Computed values

| formula | symmetry | case | method | remark | change in volume [%] |
|---|---|---|---|---|---|
| NbNa2NO6 | R32 | 7.5 GPa | GGA-PBEsol | - | -18.02 |
| PbGe2C | P3m1 | 6 GPa | r2SCAN+rVV10 | - | -6.525 |
| HfZr2SiO8 | I-4 | at 5 GPa | GGA-PBE | - | -2.249 |
| shandite-type Ni3Sn2S2 | R-3m | at 20 GPa | GGA-PBEsol | - | -13.90 |
| NiCoFe | I4mm | 12 GPa | GGA-PBE | - | -5.492 |
| Si3CGe2 | P3m1 | 8 GPa | GGA-PBEsol | - | -7.358 |
| GaSc3O6 | R3 | 10 GPa | GGA-PBEsol | - | -5.684 |
| tetragonal bismuth ferrite | - | 2 GPa | rev-vdW-DF2 | - | -2.265 |
| manganese metagermanate | R3c | 10 GPa | r²SCAN | not the ground state | -4.399 |
| MgLaLuO4 | I4mm | at 6 GPa | r²SCAN | - | -3.534 |
| titanium orthosilicate | I41md | 6 GPa | GGA-PBE | - | -2.481 |
| InLiPCl | R3m | 2 GPa | PBE+D3(BJ) | - | -8.837 |
| ordered Sc0.5In0.5N | R-3m | 4 GPa | GGA-PBE | - | -2.110 |
| SnMn2BaO6 | P4/mmm | 1.5 GPa | GGA-PBEsol | - | -0.822 |
| ordered Sn0.5Ge2.5N4 | R-3m | 4 GPa | LDA | - | -1.582 |
| rhombohedral germanium telluride | - | 3 GPa | GGA-PBEsol | - | -5.536 |
| h-tungsten trioxide | P6/mmm | 10 GPa | GGA-PBE | - | -5.115 |
| NiAu2InSn | P3m1 | at 3 GPa | GGA-PBE | - | -3.506 |
| Ti2PN | P4/mmm | at 12 GPa | GGA-PBE | - | -5.938 |
| ZnPbSTe | P4/mmm | 0.5 GPa | r²SCAN | - | -0.899 |
| SnTi2SrO6 | P4/mmm | 4.5 GPa | r²SCAN | - | -2.228 |
| SnBaO2S | P4/mmm | 8 GPa | GGA-PBEsol | - | -6.748 |
| Zn2CdMg3O6 | P3m1 | 5 GPa | GGA-PBEsol | - | -2.841 |
| SnPbSeTe | P4/mmm | 4 GPa | LDA | - | -6.313 |